Calculations on Mo_i in monoclinic hafnium oxide (charge -1, spin 1/2, about C1 symmetry, nucleus: Hf with 7 O at 2.04 to 2.25 Å, 5.28 Å from the atom with the most spin) with HSE06 (remark: hardly checked against measurements for such a metal; the isotropic part lacks core polarization) yield a principal component of A(¹⁷⁷Hf) with the smallest absolute value of 5.27 MHz, an intermediate-magnitude principal value of the ¹⁷⁷Hf hyperfine tensor of 5.46 MHz and a largest-magnitude principal value of the ¹⁷⁷Hf hyperfine tensor of 7.27 MHz.